neodymium scandium telluride (NdScTe6) (space group Pm) by r2SCAN+rVV10 -> average volume per atom 32.2 Å³/atom
intermetallic NaCaHgBi (space group F-43m) by HSE06 hybrid DFT (remark: without spin-orbit coupling) -> computed E_g 0.31 eV